compound & system & functional & remark & onset of the O K-edge absorption (where the cross-section reaches 0.25 Mb) [eV] & centroid of the O K-edge absorption (over 528 to 548 eV) [eV] & peak energy of the O K-edge absorption (1st of 4 peaks) [eV] & peak energy of the O K-edge absorption (2nd of 4 peaks) [eV] & peak energy of the O K-edge absorption (3rd of 4 peaks) [eV] & peak energy of the O K-edge absorption (4th of 4 peaks) [eV] \\
\hline
amorphous InGaZnO4 of low density (4.75 g/cm³) & O atom (neighbours Ga at 1.83 Å (which has 4 O), Zn at 1.98 Å (4 O), In at 2.18 Å (3 O); 3.72 Å from the defect) at an O vacancy (charge 0; the missing O was bonded to 3 In; nearest metals In at 1.9 Å, In at 2.0 Å, In at 3.0 Å, Zn at 3.3 Å and In at 3.6 Å), 1 eV broadening, energy scale calibrated to ZnO's measured peak & r²SCAN with half a core hole & such values missed their lab check; a learned potential made the glass & 531.20 & 538.55 & 534.7 & 536.0 & 538.6 & 542.2 \\